learned potential, on a structure that it relaxed and DFT didn't run on CaV3O6(110) surface (Immm) finished: MLIP adsorption energy of H (MLIP-relaxed structure, no DFT relaxation) = 0.00 eV